compound	symmetry	system	theory	calculated band gap [eV]	experiment
PtNi4	I4/mmm	-	HSE12s	0.00	-
SrMoSe3	Pm-3m	-	HSE06	0.00	-
MnPd2In	Fm-3m	-	PBEsol+SOC	0.00	-
Rh2TiGe	Fm-3m	-	HSE06	0.00	-
Au4CaPt2	I4/mmm	uniaxial strain ∥ [110]: +2.4%	rev-vdW-DF2	0.00	-
CoRh2	Cm	120° spiral magnetic order	LDA	0.00	-
AgAu2Pb2Pd3	Amm2	-	PBEsol	0.00	-
CdHg3S4	Fmm2	-	LDA	0.00	-
CdGa2S2Se2	P1	in the unit cell of MnGa2S2Se2	HSE06	2.81	unstrained CdGa2S2Se2 (phase not stated): band gap = 2.67 eV (300 K, direct, absorption)
Al9Fe2	P21/c	-	PBEsol	0.00	-
AlCuTi4	P4/mmm	biaxially strained by +1.5% in the (110) plane	PBEsol	0.00	-
CoRu4Zr5	P4/mmm	-	r²SCAN	0.00	-
ScTi2VO6	R3	R3 order with 88% unlike pairs	r²SCAN	0.00	-
pyrite-type MgSe2	-	-	LDA	1.52	-
AuCuInPd	Pmmm	at p = 1.5 GPa	vdW-DF-C09	0.00	-
Rb3SeTaTe3	R3m	-	DD-PBE0	2.69	-
AlHgY2	P4/mmm	in the unit cell of Y2ZnAl	HSE06	0.00	-
AgBiSe4Si	I-4	-	MS2	0.94	-
CuLa3Se7Ti	P63	-	HSE06	2.31	-
HKO3Te	P-1	-	HSEsol	4.47	-
NbSn	I4/mmm	+1.6% uniaxial strain along [001], other dimensions held	PBEsol	0.00	-
Co3Fe4	I4/mmm	-	PBEsol	0.00	-
CeFeGe2	Cmcm	-	MGGAC	0.00	-
CoPd2PtTe6	R-3	at 1.5 GPa	PBEsol	0.00	-